Calculated properties

free-standing HfO2 slab (parent phase: polar orthorhombic Pca21, orientation: (001), cation layers: 6), polar axis c, 1×2 cell, with 2 × (OH⁻ added on the positive face and H⁺ added on the negative face), doped with 1 La for Hf and 1 interstitial H per 52 Å² cell, dopants in the middle layers by r2SCAN+rVV10 (remark: not checked against measurements) => dopant-induced mean bond-vector change of cation layer 1 (layers counted from the polarization's positive face) 0.01 Å, dopant-induced mean bond-vector change of cation layer 2 (layers counted from the polarization's positive face) 0.02 Å, dopant-induced mean bond-vector change of cation layer 3 (layers counted from the polarization's positive face) 0.07 Å, dopant-induced mean bond-vector change of cation layer 4 (layers counted from the polarization's positive face) 0.28 Å, dopant-induced mean bond-vector change of cation layer 5 (layers counted from the polarization's positive face) 0.56 Å, dopant-induced mean bond-vector change of cation layer 6 (layers counted from the polarization's positive face) 0.60 Å
the aqueous cleavage of the Sc-O bond of Sc(OH)2(H2O)-OSc(OH)2(H2O) (a cluster model of Sc2O3) by H2O2 (keeping its O-O bond), 3 further explicit waters, etchant at 1 mol/L, an alternative to the lowest path found, a path on which the metal first binds the new group by LC-ωPBE-D3(BJ)/SMD//B3LYP-D4 (remark: this method missed its lab check; the metal has fewer neighbors than in many solids, so may react far more easily than its film; the metal may hold too few waters; ωB97M-V's barriers on metals are below measured ones; forms with a further bridge, which can be much lower, were left out) => ΔG‡ at 25 °C (maximum rise in G from the reactants or any prior minimum) 52.1 kJ mol⁻¹
In2O3(111) (bixbyite, clean surface), surface O atom (bonded to 3 In, and to Hf of the adsorbate; 0.4 Å below the adsorbate-free surface's top heavy atom) beside intact adsorbed Hf(NMe2)4, surface coverage 0.56 nm⁻² by PBEsol ΔSCF on r2SCAN+rVV10 geometries (remark: its lab check passed, but had no case like this) => binding energy Eb of the oxygen 1s level with respect to the vacuum level of the surface without adsorbates (calibrated to one measured line) 535.26 eV, O 1s binding energy shift relative to the substrate peak 0.16 eV
free-standing ZrO2 slab (parent phase: polar orthorhombic Pca21, orientation: (001), cation layers: 6), polar along c, 1×2 in-plane supercell, 2 ion pairs adsorbed (OH⁻ on the positive side, H⁺ on the negative side), 2 substitutional lutetium on zirconium sites and 1 oxygen vacancy per 53 Å² supercell, dopants in the cation plane nearest the positive polar surface by PBEsol on r2SCAN+rVV10 geometries (remark: not checked against measurements; sensitive to the arrangement of H) => doping-induced shift of the vacuum level at the positive polar face relative to that at the negative polar face 0.52 eV
Sr4Ti3O10 (Ruddlesden-Popper), (001) film clamped to the lattice of LaNiO3, space group Cmce, the ideal Ruddlesden-Popper cell's axes a ≤ b by r2SCAN+rVV10 (remark: this method missed its lab check; the Ruddlesden-Popper cell can't hold tilts that may lower it; r2SCAN+rVV10 missed a lab check of how strain shifts anatase's soft mode) => soft-mode wavenumber along a 137 cm⁻¹, soft-mode frequency ωs in the b direction 137 cm⁻¹, frequency of the soft mode polarized along c 154 cm⁻¹, a-axis soft-mode contribution normalized to the a-axis ionic dielectric constant 0.11, proportion of the ionic dielectric response along b arising from the soft phonon 0.11, fractional soft-mode contribution to ε_ion along c 0.12
gas-phase reaction TaBr5 + CH3SH → Ta(CH3S)Br4 + HBr by PW6B95-D3(BJ)//ωB97X-D3(BJ) (remark: the same calculation in ωB97M-V missed its lab check on transition metals' reaction enthalpies) => enthalpy of reaction at 298 K 15.8 kJ mol⁻¹
initially bare Al(110), then modified (added F: 8.9 per nm²), recoil ejection of AlF from the surface, kick along the outward normal to the group AlF as a whole, which has 4 Al-F and 1 Al-Al bonds to the surface and whose Al lies 1.43 Å below the highest atom, 0.90 nm² cell at 0 K by r2SCAN+rVV10 on r2SCAN geometries (remark: the same calculation in r2SCAN missed its lab check on differences between elements' cohesive energies) => neutral AlF removal energy at frozen geometry 8.53 eV
wurtzite-phase Al0.67Sc0.33N (0001) layer between two grounded Ru (0001) contacts, 8 cation planes thick, ordered alloy with zigzag chains of the rarer cation, hcp Ru strained to fit the film, abrupt single-domain model, with 2/3 N added for each outermost cation at its top interface, polarized away from the top interface, planes counted from the interface that the polarization points away from by r2SCAN+rVV10 (remark: not checked against measurements) => average cation Bader charge in cation layer 7 2.23 e, average cation Bader charge in cation layer 8 2.13 e
bare α-Al2O3(0001), surface O atom (bonded to 3 Al, and to C of the adsorbate; 0.1 Å below the adsorbate-free surface's top heavy atom) beside intact adsorbed CH2, coverage 0.73 per nm² by HSE06 ΔSCF on r2SCAN+rVV10 geometries => binding energy Eb of the oxygen 1s level with respect to the vacuum level of the surface without adsorbates (calibrated to one measured line) 536.74 eV, O 1s binding energy shift relative to the substrate peak 1.50 eV
fluorinated monoclinic ZrO2(001), with 7.5 bridging F per nm², etch step *ZrF2 + HCl(g) → *ZrF2-Cl + H (on 1 O) (HCl splitting its H-Cl bond), 1.07 nm² slab model by r2SCAN+rVV10 => interatomic distance between the newly bonded Zr and Cl atoms in the product 2.46 Å
SiF2 adsorbed on Ir(100) by rev-vdW-DF2 (remark: this method missed its lab check on binding energies) => adsorption Gibbs free energy ΔG_ads(T, p) at T = 200 °C and p = 10 Pa, harmonic approximation -2.06 eV, adsorption Gibbs free energy ΔG_ads(T, p) at T = 300 °C and p = 10 Pa, harmonic approximation -1.81 eV, adsorption Gibbs free energy ΔG_ads(T, p) at T = 400 °C and p = 10 Pa, harmonic approximation -1.56 eV
amorphous Ga-Zn oxide (Ga:Zn = 1:5), O atom (bonded to 1 Ga and 3 Zn at 1.86 to 2.30 Å), defect-free, quenched sample 7 by r2SCAN (remark: such values missed their lab check; a learned potential made the glass) => C_Q (e²qQ/h) of ¹⁷O -2.97 MHz, asymmetry ηQ of the quadrupole coupling tensor 0.81
rutile titanium dioxide, Cr-for-Ti substitution, charge -1, spin 3/2, about D2h symmetry, nucleus: O with 2 Ti at 1.91 Å and 1 Cr at 1.99 Å, 1.99 Å from the atom with the most spin, mean of 2 alike by r2SCAN on HSE06 geometries (remark: in a test radical the isotropic part was over 25% off the all-electron value) => isotropic ¹⁷O HFCC 2.21 MHz, ¹⁷O anisotropic HFCC A_aniso (A∥ = A_iso + 2A_aniso) 0.31 MHz
clean (100) surface of tungsten, one impact of a neutral 8 eV He atom, 0° off-normal, 0 K slab, initial line of flight 1.29 and 1.64 Å from two W atoms of the top layer, depth z positive into the slab from the outermost host atom by r2SCAN molecular dynamics (remark: one trajectory, not a mean) => slab kinetic energy at 92.9 fs 0.17 eV
isolated Pb atom on substrate-free 1H-WSe2 single layer with a same-side Se vacancy pair on nearest-neighbour sites of the upper face by rev-vdW-DF2 on r2SCAN+rVV10 geometries (remark: not checked against measurements) => activation energy for passing through the sheet from above, starting from the landing site 5.73 eV, penetration barrier from below, relative to the landing site 3.67 eV
the aqueous cleavage of the Si-Ge bond of Si(OH)3-GeH3 (a cluster model of SiGe) by water (helped by NH3), 3 further explicit waters, etchant at 1 mol/L, associative path by LC-ωPBE-D3(BJ)/SMD//B3LYP-D4 (remark: this method missed its lab check) => ΔG of the product complex vs. separated reactants (25 °C) -65.6 kJ mol⁻¹